First-principles data

SCAN+rVV10 run on alpha-zinc orthovanadate, silver dopant on a vanadium site (Ag_V), 1/4 substitution (remark: doubtful: it includes the strain energy of another functional's geometry) finished: substitutional energy = 12.45 eV
hybrid DFT (HSE06) run on In3CuAu2Y2Ca (space group Cm), palladium dopant on a gold site (Pd_Au), 1/6 substitution finished: substitutional energy = -0.31 eV
MACE-MPA-0 (machine-learned potential) run on NbTe5 (space group Cmcm), Sb substituting for Nb, 1 in 6 (remark: doubtful: it includes the strain energy of another functional's geometry) finished: substitutional energy = 2.12 eV
r2SCAN+D3(BJ) run on ikunolite (Bi4S3), selenium dopant on a sulfur site (Se_S) (6-fold site), 1/12 substitution finished: substitutional energy = 0.19 eV
DFT (r2SCAN) run on TaLa2NaO6 (space group R3), fluorine dopant on an oxygen site (F_O) (site 1 of 2), 1/24 substitution (remark: doubtful: it includes the strain energy of another functional's geometry) finished: substitutional energy = 0.85 eV
DFT (PBEsol) run on inverse Heusler Mn2CoGa (space group F-43m), Mo substituting for Mn (next to 4 Co and 4 Mn), 1 in 16 (remark: doubtful) finished: substitutional energy = 0.38 eV
SevenNet-0+D3(BJ) (machine-learned potential) run on CaSrNI (space group P-6m2), bromine dopant on an iodine site (Br_I) (next to 6 Ca), 1/8 substitution finished: substitutional energy = -0.59 eV
SOGGA11 run on InAuHf (space group Cmcm), copper dopant on a gold site (Cu_Au), 1/10 substitution (remark: doubtful: it includes the strain energy of another functional's geometry) finished: substitutional energy = 0.89 eV
hybrid DFT (HSE06) run on cubic perovskite strontium nickelate, zinc dopant on a nickel site (Zn_Ni), 1/8 substitution (remark: doubtful: the cell isn't fully relaxed) finished: substitutional energy = 1.53 eV
mBEEF run on NaRb2As (space group P63/mmc), tin dopant on an arsenic site (Sn_As), 1/8 substitution (remark: doubtful: it includes the strain energy of another functional's geometry) finished: substitutional energy = 1.70 eV
rVV10 run on L12 titanium trialuminide (space group Pm-3m), indium dopant on an aluminum site (In_Al), 1/24 substitution (remark: doubtful: it includes the strain energy of another functional's geometry) finished: substitutional energy = 1.06 eV
DFT (r2SCAN) run on Co3V (space group Pm-3m), niobium dopant on a cobalt site (Nb_Co), 1/24 substitution finished: substitutional energy = 1.06 eV
DFT (r2SCAN) run on Y4InSnC2 (space group P-6m2), Ge substituting for In, 1 in 4 (remark: doubtful) finished: substitutional energy = -0.34 eV
hybrid DFT (HSE06) run on Mo4Ti (space group R-3m), silver dopant on a titanium site (Ag_Ti), 1/7 substitution finished: substitutional energy = 3.03 eV
DFT (PBEsol) run on chalcopyrite CdSnP2 (space group I-42d), Bi substituting for P, 1 in 16 finished: substitutional energy = 0.87 eV
MS0 run on PdTa2Se6 (space group C2/m), bismuth dopant on a selenium site (Bi_Se) (site 2 of 3), 1/18 substitution (remark: doubtful: it includes the strain energy of another functional's geometry) finished: substitutional energy = 1.96 eV
DFT (PBEsol) run on cadmium silicon phosphide chalcopyrite, antimony dopant on a silicon site (Sb_Si), 1/8 substitution finished: substitutional energy = 2.12 eV
r2SCAN+D3(BJ) run on 1T-VS2 (space group P-3m1), Sb substituting for S, 1 in 18 (remark: doubtful: it includes the strain energy of another functional's geometry) finished: substitutional energy = 1.63 eV
MACE-MPA-0 (machine-learned potential) run on Pb8SSe6Te (space group Cmmm), chlorine dopant on a selenium site (Cl_Se) (site 2 of 2), 1/12 substitution finished: substitutional energy = -0.64 eV
rVV10 run on V2CS2 (space group R-3m), arsenic dopant on a sulfur site (As_S), 1/14 substitution finished: substitutional energy = 1.28 eV
mBEEF run on alpha-gallia (space group R-3c), germanium dopant on an oxygen site (Ge_O), 1/24 substitution (remark: doubtful: it includes the strain energy of another functional's geometry) finished: substitutional energy = 8.14 eV
DFT (PBEsol) run on strontium orthostannate (Sr2SnO4) (space group P42/ncm), potassium dopant on a strontium site (K_Sr), 1/8 substitution finished: substitutional energy = 4.60 eV
PET-MAD-S 1.6 (machine-learned potential) run on Rh3La2MgGe4 (space group P-4m2), potassium dopant on a lanthanum site (K_La), 1/8 substitution finished: substitutional energy = 2.99 eV
MACE-MPA-0 (machine-learned potential) run on nickel monoaluminide (NiAl) (space group P-3m1), gallium dopant on an aluminum site (Ga_Al) (next to 9 Al and 3 Ni), 1/27 substitution finished: substitutional energy = 0.37 eV
r2SCAN+D3(BJ) run on CuBS2 (space group I-42d), molybdenum dopant on a copper site (Mo_Cu), 1/10 substitution (remark: doubtful: the run may have ended in a false, metastable or unconverged electronic or spin state) finished: substitutional energy = 3.39 eV
hybrid DFT (HSE06) run on ZnTi2N (space group P63/mmc), bismuth dopant on a zinc site (Bi_Zn), 1/8 substitution finished: substitutional energy = -0.35 eV
DFT (r2SCAN) run on ScRh3C (space group Pm-3m), Mg substituting for Sc, 1 in 8 finished: substitutional energy = 1.23 eV
rVV10 run on trivanadium heptoxide (V3O7) (space group Pmmn), chlorine dopant on an oxygen site (Cl_O) (site 1 of 3), 1/28 substitution finished: substitutional energy = 1.60 eV
vdW-DF-C09 run on Cu2La4O (space group I4/mmm), sulfur dopant on an oxygen site (S_O), 1/5 substitution (remark: doubtful: it includes the strain energy of another functional's geometry) finished: substitutional energy = 3.20 eV
DFT (LDA) run on Cu2SnTe3 (space group Cm), Ag substituting for Cu, 1 in 10 (remark: doubtful: it includes the strain energy of another functional's geometry) finished: substitutional energy = 0.14 eV
DFT (r2SCAN) run on Ta4SrO11 (space group P6322), carbon dopant on an oxygen site (C_O) (site 3 of 3), 1/22 substitution finished: substitutional energy = 8.57 eV
GAM run on In3Ni2 (space group P-3m1), copper dopant on an indium site (Cu_In) (11-fold site), 1/18 substitution (remark: doubtful: it includes the strain energy of another functional's geometry) finished: substitutional energy = 0.78 eV